Simulation summary

[HSE06] monoclinic SnBa2SiGe2 in Pc (remark: doubtful: it includes the strain energy of another functional's geometry): heat of formation = -0.50 eV/atom
[r2SCAN] cubic MoKCs2Cl6 in Fm-3m: heat of formation = -1.90 eV/atom
[r2SCAN+rVV10] monoclinic Cs2Ge3Te5 in C2/m: heat of formation = -0.47 eV/atom
[rVV10] BaSbO3 in C2/m (remark: doubtful: it includes the strain energy of another functional's geometry): heat of formation = -2.23 eV/atom
[BEEF-vdW] Ta3W2C5 in Immm (remark: doubtful: it includes the strain energy of another functional's geometry): heat of formation = -0.27 eV/atom
[vdW-DF2] trigonal WNbSi2C4 in P3m1 (remark: doubtful: it includes the strain energy of another functional's geometry): heat of formation = 0.06 eV/atom
[PET-MAD-S 1.6 (machine-learned potential)] monoclinic Nb6W in C2/m: heat of formation = -0.01 eV/atom
[HSE06] monoclinic SnMnS4 in P2/m, 2D sheet, 1-layer (remark: doubtful: it includes the strain energy of another functional's geometry): heat of formation = -0.45 eV/atom
[SevenNet-0 (machine-learned potential)] monoclinic Ni2Co2W3NbGe4 in Pm: heat of formation = -0.20 eV/atom
[PBEsol] TaTiMoAl8Ni in P3m1: heat of formation = -0.27 eV/atom
[PBEsol] Ti2PtNiAl2 in P-6m2: heat of formation = -0.71 eV/atom
[PBEsol] hexagonal Sc2SbBi in P63/mmc: heat of formation = -0.87 eV/atom
[r2SCAN+D3(BJ)] monoclinic Mn2PbI6 in C2/m: heat of formation = -1.06 eV/atom
[r2SCAN] tetragonal Zr2HfCN2 in I4/mmm: heat of formation = -1.71 eV/atom
[r2SCAN] hexagonal In3Au2PtY3 in P-62m: heat of formation = -0.98 eV/atom
[rSCAN] TiCuAgF8 in P3m1 (remark: doubtful: it includes the strain energy of another functional's geometry): heat of formation = -2.38 eV/atom
[PET-OMAD-S (machine-learned potential)] BeZn3SeTe3 in Cm: heat of formation = -0.43 eV/atom
[LDA] monoclinic BiGa2In6 in C2/m (remark: doubtful: it includes the strain energy of another functional's geometry): heat of formation = 0.05 eV/atom
[PET-OMat-S (machine-learned potential)] trigonal SnInBaH in P3m1: heat of formation = -0.46 eV/atom
[MS-B86bl] orthorhombic Pd2S3 in Pmmn (remark: doubtful: it includes the strain energy of another functional's geometry): heat of formation = -0.23 eV/atom
[PBEsol] double perovskite CoCa2TeO6: heat of formation = -1.93 eV/atom
[vdW-DF-cx] TaPt2 in Immm (remark: doubtful: it includes the strain energy of another functional's geometry): heat of formation = -0.77 eV/atom
[PET-MAD-S 1.6 (machine-learned potential)] tetragonal Nb4Sc3LuSi4 in I4mm: heat of formation = -0.69 eV/atom
[PBEsol] gamma-magnesium orthogermanate: heat of formation = -2.42 eV/atom